First-principles data

At the r2SCAN level, BrCs<sub>6</sub>H<sub>4</sub>I [C2/m] shows a mean distance from Br to its 6 nearest neighbours of 3.625 Å and a mean distance from I to its 6 nearest neighbours of 3.748 Å. At the HSE06 level, Rb₂KInI₃Br [Pm, No. 6] shows a mean distance from Br to its 6 nearest neighbours of 3.510 Å and a mean distance from I to its 6 nearest neighbours of 3.616 Å. At the r2SCAN level, AsBa<sub>4</sub>Br<sub>2</sub>Rh [P2/m] shows a mean distance from Br to its 6 nearest neighbours of 3.528 Å. According to r2SCAN, AuBr<sub>4</sub>K<sub>5</sub> [C2/m] has a mean distance from Br to its 6 nearest neighbours of 3.305 Å.